First-principles data

With r2SCAN+U shifted to the HSE06 gap, we obtain for Tl2UI4F2 [C2/m] a direct absorption edge (α = 1 μm⁻¹) of 3.89 eV, a calculated blueshift of the absorption onset from the bandgap of 0.73 eV, a direct absorption edge (α = 10 μm⁻¹) of 4.53 eV, an α_dir(589 nm) of 0.00 per μm and an ideal solar conversion efficiency of a 0.5 micron thick PV cell without phonon-assisted absorption of 0.4 %.